According to r²SCAN+rVV10, SrLaBr5 (P21/m) has a V/N of 34 A^3/atom.
According to r²SCAN, Zr4V3WFe4 (Amm2) has a bare plasma frequency ωpl of 1.92 eV, an RMS Fermi velocity of 1.79 ×10⁵ m/s, a ρ0λ product of 25.9 ×10⁻¹⁶ Ω m², a smallest intraband plasma frequency of 0.83 eV, a plasma frequency along the direction where it is highest of 2.57 eV and a product of bulk resistivity and mean free path (ρ0λ) along the optimal axis of 16.1 ×10⁻¹⁶ Ω m².
At the r²SCAN level, GaLa2Ni3 (Fmmm, #69) shows an interband imaginary permittivity ε″ at 0.5 eV of 87, an interband imaginary permittivity ε″ at 0.75 eV of 50, an interband imaginary permittivity ε″ at 1 eV of 34, an interband imaginary permittivity ε″ at 1.25 eV of 34, an interband imaginary permittivity ε″ at 1.5 eV of 32 and an interband imaginary permittivity ε″ at 2 eV of 21.
According to r²SCAN+U, CoGaLa2O6 (R-3, #148) has an ab-plane hole mass of 4.9 m_0 and a c-axis hole mass mh,c of 2.9 m_0.
At the r²SCAN level, K2NpO12W3 (R-3m, #166) shows a Np-projected spin moment magnitude from a calculation with spin-orbit coupling of 2.36 μB.
At the r²SCAN+rVV10 level, C11H18O3 (P2_1, #4) shows an energy offset between the first and second valence bands of 0.02 eV.
According to r²SCAN, Ge4La2MgPd3 (P-4m2, #115) has an unscreened Drude plasma energy of 4.48 eV, a smallest eigenvalue of the unscreened plasma frequency tensor of 3.20 eV, a lowest plasmon energy ħω_pl of 13.48 eV, a quasi-static Q_LSPR (−ε1/ε2) at 633 nm of 0.02, a percentage of solar radiation absorbed by an opaque slab of 44 % and a daylight transmittance of a 10 nm film of 33 %.
According to r²SCAN, Ga3LaZn9 (C2/m, #12) has a L* (CIELAB colour) of 90, a color coordinate a* of 0.00, a color parameter b* of 2 and a C*ab of 2.
At the r²SCAN level, LaY4Se5 (C2/m) shows a closest Y–Se contact distance of 2.86 Å and a closest La–Se contact distance of 3.02 Å.
According to r²SCAN+U, CrCu2F6 (Pnnm, #58) has a V/N of 13 A^3/atom.
According to HSE, CaNpPdSe3 (P2_1/m, #11) has a calculated E_gap of 0.0 eV.
At the r²SCAN+rVV10 level, As2Ba5OSe (Cmc2_1, #36) shows a V/N of 33 A^3/atom.